GGA-PBEsol gives Al3PN2 [P3m1] a ΔH_f of -0.87 eV atom⁻¹.
r²SCAN predicts that Be2HgZnSe4 [P3m1] has a volume of 21.4 Å^3/atom.